Simulation summary

At the AM05 level, Ag3BiSe4 [P-43m] shows a bulk modulus of 50 GPa.
At the HSE12s level, PNO [Cc] (+3% biaxial strain parallel to (001), zero out-of-plane strain) shows a calculated smallest direct gap of 7.237 eV.
According to r2SCAN+D3(BJ), RbBaCO3F [P-6m2] has a lowest optical phonon at the zone centre (negative if imaginary) of 26.64 cm⁻¹, a mean electronic relative permittivity of 2.317, a long-wavelength refractive index (mean over directions) of 1.522 and a birefringence (extraordinary less ordinary index) of -0.104.
According to DFT (PBEsol), CdHg2Zn2S5 [I-4m2] (remark: without LO-TO splitting) has a highest zone-center phonon of 302 cm-1.
At the hybrid DFT (HSE06) level, Na3Cu2AuC6 [C2/m] shows a density of 3.571 g/cm³, a mean distance to the nearest neighbour of 1.777 Å, a lattice constant a of 11.43 Å, a lattice constant b of 5.347 Å, a lattice constant c of 7.341 Å and a β of the conventional cell of 105.3 °.
At the DFT (r2SCAN) level, AgPt3 [Pmmm] (in the unit cell of RhPt3) shows a density of states within about 0.2 eV of the Fermi level of 1.182 states/eV per atom and a mean Fermi velocity of 3.152 10⁵ m/s.
According to DFT (r2SCAN), GaAl5Sb5As [Cm] has an electron effective mass of 0.23 m_e.
At the PET-OMat-S (machine-learned potential) level, InAl2SbAs2 [Cm] shows a volume of 27.5 Å³/atom.
At the hybrid DFT (HSE06) level, Ag5Al [P4/mmm] shows a density of states within about 0.2 eV of the Fermi level of 0.245 states/eV per atom.
At the rVV10 level, HgTe [Pnma] shows a highest zone-centre vibration of the computed cell of 140.4 cm⁻¹.
At the DFT (PBEsol) level, CoPdB2 [Amm2] shows a volume of 8.9 Å³/atom.
At the optB88-vdW level, Zn4STe3 [P3m1] (remark: without LO-TO splitting) shows a highest zone-center phonon of 299 cm-1.
According to DFT (LDA), InBSb2 [P-4m2] ([001] axis strained by +1.6%, remaining dimensions unchanged) has a density of states within about 0.2 eV of the Fermi level of 0.125 states/eV per atom, an energy relative to the unstrained cell of 2.020 meV/atom and a uniaxial stress, positive in tension of 1.794 GPa.
According to AM05, Hf4FeNi [P4/mmm] has a calculated band gap of 0.00 eV.
According to PBEsol+DMFT, Y2RhGe [Amm2] (in the unit cell of Y2AuGe) has a largest lasting moment of a d shell in the paramagnet of 0.051 μB, a largest instantaneous moment of a d shell of 1.191 μB and a mass enhancement of the quasiparticles of 1.032.
According to WC, Li2BaSrP2 [P-3m1] has a calculated smallest direct gap of 1.084 eV.
At the DFT (PBEsol) level, ordered Ta1.5Nb0.5Ni [Amm2] shows a density of states within about 0.4 eV of the Fermi level of 0.862 states/eV per atom, a shear modulus (Hill average) of 66.96 GPa, a Young's modulus (Hill average) of 181.8 GPa, a highest zone-centre vibration of the computed cell of 238.9 cm⁻¹, an energy of mixing from Ta2Ni and Nb2Ni in the Fmmm structure of -0.542 meV/atom and a Poisson's ratio (Hill average) of 0.357.
At the DFT (PBEsol) level, In7P5As2 [R3m] (remark: without LO-TO splitting) shows a highest zone-center phonon of 325 cm-1.
At the DFT (PBEsol) level, BaSr3Co2Pd2N2 [Fmmm] (+1% biaxial strain in the (010) plane, other dimensions held) shows a lowest optical phonon at the zone centre (negative if imaginary) of -34.86 cm⁻¹.
According to DFT (r2SCAN), VTaC [R3m] has a lowest optical phonon at the zone centre (negative if imaginary) of 195.9 cm⁻¹.
At the hybrid DFT (HSE06) level, HfNiSi4 [R-3m] (remark: doubtful: the average over energy may be far from the value at the Fermi level itself, and can even change the other way) shows a density of states within about 0.2 eV of the Fermi level of 0.257 states/eV per atom.
According to hybrid DFT (HSE06), MgNbIrNi [F-43m] (remark: doubtful: it includes the strain energy of another functional's geometry) has a formation energy of -0.38 eV/atom.
At the DFT (PBEsol) level, PtAu2Cu4 [I4/mmm] shows an elastic constant C33 of 196.8 GPa, an elastic constant C44 of 85.61 GPa, a Poisson's ratio (Hill average) of 0.347, a longitudinal speed of sound in a polycrystal of 4.209 km/s, a transverse speed of sound in a polycrystal of 2.035 km/s and an elastic Debye temperature of 276.7 K.
At the hybrid DFT (HSE06) level, NiAlPSe [R3m] (remark: doubtful: it relaxed to a cell whose proportions differ from the given one's by over 8%) shows a density of states within about 0.2 eV of the Fermi level of 0.436 states/eV per atom and a mean Fermi velocity of 5.116 10⁵ m/s.